{"formula": "Hf2ZrTaSe8", "sg": "#10", "case": "+0.5% [010] uniaxial strain", "xc": "r2SCAN+D3(BJ)", "remark": "doubtful", "electronic density of states near the Fermi level (within about 0.4 eV) [states/eV per atom]": 0.243}
{"formula": "CdZnSiGeO6", "sg": "#146", "xc": "PBEsol", "average volume per atom [Å³/atom]": 10.8}
{"formula": "ScInN2", "sg": "R-3m", "xc": "PBE", "total (electronic + ionic) dielectric constant": 48.7}
{"formula": "InGaAsSb", "sg": "#156", "case": "shear strain of +3% between the [0001] and [1-100] directions", "xc": "optB88-vdW", "remark": "doubtful: the gap is so narrow that the bands may be crossed or inverted", "calculated direct gap Eg,dir [eV]": 0.037}